Calculated properties

Q: What does transition-state theory on rev-vdW-DF2//r²SCAN+rVV10 give for dichlorobis(cyclopentadienyl)hafnium adsorbed on a full inhibitor layer of aniline (bound by aniline → C6H6N* + ½ H2; 2.7 per nm²) on clean tungsten (110) surface (simulation cell cross-section 1.48 nm²) (remark: not checked against measurements; with estimated vibrations)?
A: The k_B T² d ln k_des/dT for molecular desorption at 250 °C is 0.67 eV, the log10 of the molecular desorption rate constant in s⁻¹ at 150 °C is 9.6, the log10 of the molecular desorption rate constant in s⁻¹ at 250 °C is 11.2 and the log10 of the molecular desorption rate constant in s⁻¹ at 350 °C is 12.2.

Q: What does transition-state theory on optB88-vdW//r²SCAN+rVV10 give for tricarbonyl(trimethylenemethane)ruthenium adsorbed on a full inhibitor layer of (dimethylamino)dimethyl(octyl)silane (bound by SiMe2(nOct)(NMe2) → SiC12H28N* + ½ H2; 1.3 per nm²), less one molecule per cell, on clean copper (111) surface (simulation cell cross-section 1.48 nm²) (remark: not checked against measurements; with estimated vibrations)?
A: The k_B T² d ln k_des/dT for molecular desorption at 250 °C is 0.71 eV, the log10 of the molecular desorption rate constant in s⁻¹ at 150 °C is 9.5, the log10 of the molecular desorption rate constant in s⁻¹ at 250 °C is 11.2 and the log10 of the molecular desorption rate constant in s⁻¹ at 350 °C is 12.3.